{"formula": "B5As3Sb2(100) slab", "sg": "C2", "case": "slab thickness = 7.8 Å", "xc": "DFT-LDA", "E_vac − E_VBM [eV]": 5.28}
{"formula": "Ba2MgS2I2", "sg": "I4/mmm", "case": "(100) surface, 9.9 Å film", "xc": "HSE", "E_vac − E_CBM [eV]": 2.09}
{"formula": "CoPd2Ni5(001) slab", "sg": "Immm", "case": "slab thickness = 15.0 Å", "xc": "GGA-PBEsol", "γ_surf [J m-2]": 2.40}
{"formula": "VW2B2", "sg": "P4/mbm", "case": "neutral vacant W site (Va_W), 30-atom cell, μ_i = μ_i(pure element)", "xc": "GGA-PBEsol", "defect formation energy [eV]": 3.28}